DFT results

| crystal | case | method | remark | result |
|---|---|---|---|---|
| amorphous In-Ga mixed oxide with a molar In-to-Ga ratio of 2:1 | Ga atom (bonded to 4 O; to 5 O without the defect; 4.00 Å from the defect) at an O vacancy (charge 0; the missing O was bonded to 2 In and 1 Ga; nearest metals In at 1.7 Å, In at 1.9 Å, Ga at 2.0 Å, In at 3.6 Å and In at 3.8 Å) | LAK on r2SCAN geometries | such values missed their lab check; a learned potential made the glass | ⁷¹Ga quadrupolar coupling constant C_Q 22.5 MHz |
| amorphous In-Zn oxide (In:Zn = 1:5) | O atom (bonded to 4 Zn; 3.42 Å from the defect) at interstitial H (charge -1; as a hydroxyl; nearest metals Zn at 2.2 Å, Zn at 2.3 Å, Zn at 2.4 Å, Zn at 2.4 Å and Zn at 2.5 Å) | r2SCAN | such values missed their lab check; a learned potential made the glass; metals trap two of the electrons, and in HSE06 such forms are almost never as stable as charge +1; includes a lasting rearrangement of the glass | ¹⁷O quadrupole coupling constant (C_Q) 2.21 MHz; quadrupolar asymmetry parameter ηQ 0.86 |